Calculated properties

## BaSrPtZn intermetallic (R3m)
r²SCAN results
remark: doubtful
mean magnitude of the group velocity on the Fermi surface: 3.404 10⁵ m/s

## CaBi intermetallic (P63/mmc), (0001) biaxial strain, ε∥ = +1.6%, ε⊥ = 0
HSE results
remark: doubtful: the k-points may have missed a band edge, or a crossing of bands
theoretical band-gap energy: 0.2 eV

## strontium nickel ruthenium germanide (SrNiRuGe2) (I-4m2)
GGA-PBEsol results
lowest zone-center optical phonon frequency (negative if imaginary): 133.1 cm^-1
e-ph resistivity at room temperature (I ∥ ab): 23.56 micro-ohm cm
c-axis resistivity due to electron-phonon scattering at room temperature: 15.14 micro-ohm cm
e-ph coupling constant: 0.235
electronic mean free path at room temperature: 10.26 nm

## Mo2IrRh intermetallic (P4/mmm)
GGA-PBEsol results
bulk modulus B0: 319 GPa

## lanthanum ruthenium selenide (La2RuSe) (R-3m)
MACE-MPA-0 (machine-learned potential) results
C44: 12.20 GPa
Poisson's ratio (Voigt–Reuss–Hill average): 0.391
polycrystalline longitudinal sound velocity: 3.436 km/s
shear sound speed (polycrystalline): 1.454 km/s
elastic Debye temperature θD: 162.1 K

## BaMg2Cu2 intermetallic (I4/mmm), lattice parameters set to CaMg2Cu2 values
r²SCAN results
lowest zone-center optical phonon frequency (negative if imaginary): 114.7 cm^-1

## ordered Hg0.2Cd0.8Se (R3m)
r²SCAN results
hole effective mass mh* harmonically averaged over directions: 0.166 m0

## NbWMo4 intermetallic (P3m1)
HSE results
formation enthalpy: -0.1 eV per atom